DFT results

a single Rh adatom on Ir(100) by r2SCAN+rVV10 => nearest Ir neighbor distance in the transition-state geometry of the most favorable hop 2.37 Å, adatom height at the transition state of the easiest hop, relative to the clean surface's outermost atom 1.87 Å, Bader charge at the transition state for the most favourable hop 0.12 e, magnitude of the Hirshfeld atomic spin population N↑ − N↓ of the adatom at the easiest hop's saddle point 0.90 μB